Compound	Symmetry	Method	Result
Cu3NiO4(O2)	C2/c, No. 15	r2SCAN+U	largest atom-resolved magnetic moment 1.58 μB; saturation magnetic polarisation Js 0.00 T; energy of the lowest non-ferromagnetic order relative to the ferromagnetic state -36 meV per magnetic atom
PdNbO4	Pnna	r2SCAN	crystal density 5.82 g/cm^3; signed distance to the hull of all other phases (positive above) 75 meV per atom; cohesive energy 5.47 eV/atom
In5Al7O18	Cm, No. 8	HSE06	cell volume per atom 11 A^3/atom
Cu4GeO4	C2/m	r2SCAN	formation energy per atom -0.9 eV/atom